RbIn<sub>3</sub>S<sub>5</sub> (P2/m); HSE (remark: without LO-TO splitting); top optical phonon: 352 cm⁻¹